| crystal | space group | case | functional | remark | specific surface energy [J m⁻²] |
|---|---|---|---|---|---|
| Cu4 Te4 Ti1 | P-43m, cubic | (100) slab | DFT-r2SCAN | - | 0.33 |
| Cu1 Si2 Y1 | Cmcm, orthorhombic | (001) slab | DFT-r2SCAN | - | 1.08 |
| B1 Ce1 Ir2 | P6$_{2}$22, hexagonal | (10-11) slab | DFT-r2SCAN | - | 1.58 |
| Sn3 Zr5 | P6$_{3}$/mcm, hexagonal | (11-22) slab | DFT (LDA) | - | 1.77 |
| Cs2 Pb2 Te3 | C2/c, monoclinic | (11-1) slab | r2SCAN+rVV10 | - | 0.25 |
| Sc1 Se6 Zr1 | Pm, monoclinic | (001) slab | r2SCAN+rVV10 | - | 0.17 |
| Ga15 Mo8 O48 Tl1 | Fmm2, orthorhombic | (010) slab | DFT-r2SCAN | - | 0.68 |
| Ni2 Rh1 Zr1 | P4/mmm, tetragonal | (101) slab | DFT-r2SCAN | - | 2.43 |
| Cd2 S3 Zn1 | Imm2, orthorhombic | (100) slab | r2SCAN+rVV10 | - | 0.59 |
| Au1 Ru1 Sb6 | C2/m, monoclinic | (100) slab | r2SCAN+rVV10 | - | 0.78 |
| stannite copper zinc germanium selenide | I-42m, tetragonal | (111) slab | DFT-r2SCAN | - | 0.49 |
| Sc2V2C3 | C2/m | (20-1) surface | r2SCAN+rVV10 | - | 2.65 |
| zirconium diantimonide | Pnnm, orthorhombic | (051) slab | DFT-r2SCAN | - | 0.88 |
| Hf3 N8 Y5 | R-3m, rhombohedral | (01-12) slab | DFT-r2SCAN | - | 1.35 |
| CaAl2O4 | Cmcm | (130) surface | DFT-r2SCAN | - | 0.91 |
| N1 Nb1 Zr1 | P4/nmm, tetragonal | (210) slab | DFT-r2SCAN | - | 2.19 |
| Ba2Gd2O5 | P4mm | (101) surface | DFT-r2SCAN | may be polar | 0.75 |
| N1 Ni2 Zr6 | C2/m, monoclinic | (101) slab, NSP calculation | DFT-PBEsol | - | 2.06 |
| Ga1 N2 Ti4 | Cmcm, orthorhombic | (130) slab | DFT-r2SCAN | - | 1.82 |
| Zr9O2N4 | P-3c1 | (11-26) surface | DFT-PBEsol | - | 2.21 |
| AsN9 | P21/c | (001) surface | r2SCAN+rVV10 | - | 0.16 |
| Ba1 Cu1 La1 Te3 | Pnma, orthorhombic | (012) slab | r2SCAN+rVV10 | perhaps lowered by a distortion | 0.57 |
| Cu1 Mn2 O5 | C2/c, monoclinic | (20-1) slab | r2SCAN+U+rVV10 | - | 1.48 |
| Co5Pt2 | C2/m | (111) surface | DFT-r2SCAN | - | 2.08 |